{"compound": "vacancy-compensated Y-doped Pca2₁ Hf0.5Zr0.5O2, Y on 6.25% of cation sites and vacancies on 1.56% of O sites", "system": "(111) layer biaxially strained by 0%, one Hf15Zr15Y2O63 quasirandom cell, no configurational averaging", "method": "r²SCAN+rVV10", "remark": "not checked against measurements", "orientationally averaged static dielectric constant, clamped cell": 22.9, "clamped out-of-plane dielectric constant of the film (static)": 22.6, "average high-frequency dielectric constant ε∞": 4.82, "εa at fixed strain (static, long axis)": 19.9, "static relative permittivity εr along the b axis at constant strain": 24.1, "static dielectric constant parallel to the polarization axis c at constant strain": 24.7}
{"compound": "SiMe3Cl adsorbed on bare β-Mo2N(001)", "system": "coverage 0.69 per nm², reacted: split into SiC3H9 (on Mo) and Cl (on Mo), 1 Si-Cl bond opened", "method": "r²SCAN+rVV10", "remark": "this method missed its lab check; the surface is metastable, as it has a lower form; other products may be lower", "reactive adsorption energy from the gas (negative if exothermic) [eV]": -2.27}
{"compound": "bond scission in a free ZnF(NH2) molecule to form ZnF and NH2", "method": "CCSD(T)//ωB97X-D3(BJ)", "remark": "not checked against measurements", "BDE at 0 K [eV]": 3.62}
{"compound": "anatase TiO2", "system": "antimony substituting for titanium (Sb_Ti), charge +1, atom: O with 1 Sb at 1.98 Å and 2 Ti at 2.01 Å, 2.0 Å from the defect", "method": "HSE06 ΔSCF on r²SCAN geometries", "remark": "such values missed their lab check", "binding-energy shift of the O 1s photoemission peak from its position in the defect-free material [eV]": 0.46}
{"compound": "clean TiN(100) surface", "system": "reaction Mo(PhEt)2 → Mo(PhEt)* + PhEt* (Mo(PhEt)2 = bis(ethylbenzene)molybdenum) at a full inhibitor layer of butanethiol (bound by BuSH → C4H9S* + ½ H2; 5.6 per nm²), lateral cell area: 1.78 nm²", "method": "r²SCAN+rVV10", "remark": "not checked against measurements; a structure isn't fully relaxed; from a constrained structure, not a true saddle; the inhibitors move aside, over an unknown barrier; the reference layer relaxed to a lower form", "transition-state level, with the zero of energy at the separated reactants [eV]": 9.44, "shift of the transition-state energy by the inhibitor, inhibited less uninhibited surface, each at its best site [eV]": 9.46}
{"compound": "gas-phase reaction SiCl3(CH2CH2CH3) + Si(NH2)(OSiH3)3 → SiCl2(NH2)(CH2CH2CH3) + SiCl(OSiH3)3", "system": "second reactant: a molecular model of an amino group on oxide; surface modeled: silicon oxynitride", "method": "transition-state theory with Eckart tunneling on ωB97M-V//ωB97X-D3(BJ)", "remark": "not checked against measurements; another path may be far faster", "log10 P_rxn (per collision, T = 100 °C, high-pressure limit)": -15.5, "log10 P_rxn (per collision, T = 200 °C, high-pressure limit)": -14.2, "log10 P_rxn (per collision, T = 300 °C, high-pressure limit)": -13.3, "log10 P_rxn (per collision, T = 400 °C, high-pressure limit)": -12.7}
{"compound": "SiO2(101) surface (α-cristobalite) bearing 4.9 OH/nm² as single silanols", "system": "reaction O-Hf(NEtMe)3* + H2 → O-HfH(NEtMe)2* + HNEtMe (co-reactant's ligand exchange; following O-H* + Hf(NEtMe)4 → O-Hf(NEtMe)3* + HNEtMe; the grafted Hf is bonded to one O and one OH of the surface), 1.63 nm² slab cell", "method": "r²SCAN+rVV10", "TS distance between the H and N atoms that become bonded [Å]": 1.22, "TS distance between the Hf and H atoms that become bonded [Å]": 2.02, "TS bond length of the H–H bond that is cleaved [Å]": 1.13, "R(Hf-N) in the transition-state geometry, bond broken [Å]": 2.41, "lower bound on the imaginary frequency of the transition state [cm⁻¹]": 492}
{"compound": "hexagonal indium nitride (InN)", "space_group": "P6_3mc, hexagonal", "system": "threading edge dislocation (TED), Burgers vector 1/3⟨11-20⟩, line along [0001], glide plane (1-100), core structure: 4 ring, dipole array with cores 20 Å apart", "method": "DFT (r2SCAN)", "remark": "not checked against measurements; the cell has little or no gap, so it may not be converged", "dislocation core energy with the core cutoff radius set to b [eV/Å]": 0.718, "total dislocation energy per unit length, core plus elastic [eV/Å]": 1.630}
{"compound": "glassy Ga2O3", "system": "O atom (bonded to 3 Ga; 2.89 Å from the defect) at interstitial H (charge -1; as H on metal; nearest metals Ga at 1.7 Å, Ga at 1.8 Å, Ga at 2.6 Å, Ga at 3.2 Å and Ga at 3.4 Å)", "method": "HSE06 on r²SCAN geometries", "remark": "such values missed their lab check; a learned potential made the glass; usually not the lowest form at this charge", "C_Q(¹⁷O) [MHz]": 5.53}
{"compound": "anatase TiO2 with 2 Sc for Ti and 1 W for Ti in 16 formula units", "system": "lowest arrangement found, stress-free, space group P-4m2", "method": "r²SCAN+rVV10", "remark": "not checked against measurements; functionals give different space groups", "calculated Eg [eV]": 2.5}
{"compound": "ruthenium–lanthanum neutral-atom pair in isolation", "system": "lowest-energy state found, with respect to the isolated atoms", "method": "scalar-relativistic ωB97M-V", "remark": "not checked against measurements", "E_int at R = 1.4 Å [eV]": 29.71, "E_int at R = 1.5 Å [eV]": 14.98, "E_int at R = 1.6 Å [eV]": 5.894, "E_int at R = 1.8 Å [eV]": -2.637, "E_int at R = 2 Å [eV]": -4.840}
{"compound": "gaseous GeF(OH)3", "system": "name: fluorotrihydroxygermane", "method": "ωB97M-V//ωB97X-D3(BJ)", "Ge-centred 4s character of the orbital holding the additional electron in the structurally relaxed anion [%]": 30, "O-centred 2p character of the orbital holding the additional electron in the structurally relaxed anion [%]": 26, "Ge-centred 4p character of the orbital holding the additional electron in the structurally relaxed anion [%]": 23, "F-centred 2p character of the orbital holding the additional electron in the structurally relaxed anion [%]": 9, "portion of the geometry-optimised anion's extra-electron orbital falling outside the shells occupied in the free atoms [%]": 7, "rms radius of the anion orbital holding the extra electron after geometry relaxation [Å]": 1.8}
{"compound": "elementary step CHC(O)CHC(C)O* + O* → CC(O)CHC(C)O* + OH* on Rh(211)", "method": "r²SCAN+rVV10//rev-vdW-DF2", "remark": "not checked against measurements; the slab's lower magnetic state isn't used", "reaction energy at infinite separation of the adsorbed species [eV]": -0.79}
{"compound": "a 6-atom Sn cluster on Ru(0001), with a quarter layer of O in hcp hollows (2×2)", "system": "lowest form found, unreacted with the surface", "method": "RPBE", "remark": "the same calculation in r2SCAN+rVV10 missed its lab check; a larger cell may hold a lower, longer shape", "Eb = [n E_adatom/slab − E_cluster/slab − (n − 1) E_slab]/n [eV]": -0.12, "energy to remove one atom from the cluster as an isolated adatom [eV]": -0.40, "binding energy per atom relative to free atoms (positive = bound) [eV]": 3.34, "splitting energy into 4-atom + 2-atom adsorbed clusters [eV]": -0.13, "splitting energy into 3-atom + 3-atom adsorbed clusters [eV]": -0.73}
{"compound": "NH2/NH-terminated β-Si3N4(0001) (6.0 NH2 nm⁻², 6.0 NH nm⁻²)", "system": "band of the rock of CH3 bonded to Si (mixed with the antisymmetric Si-C stretch of CH3 bonded to Si; the 2nd highest in wavenumber of 3 such; 2 modes per cell) at the reacting site after the step N-H* + SiMe3Cl → N-SiMe3* + HCl, lateral cell size 1.5 nm²", "method": "DFT-PBEsol", "remark": "not checked against measurements; the product may have lower forms", "IR intensity per cell with the field normal to the surface [km/mol]": 9.4}
{"compound": "an isolated pair of neutral B and Sn atoms", "system": "lowest electronic state found, relative to the separate atoms", "method": "scalar-relativistic Hartree-Fock", "remark": "not checked against measurements", "E_int at R = 1.5 Å [eV]": 6.202, "E_int at R = 1.6 Å [eV]": 3.294, "E_int at R = 1.8 Å [eV]": -0.092, "E_int at R = 2 Å [eV]": -1.310}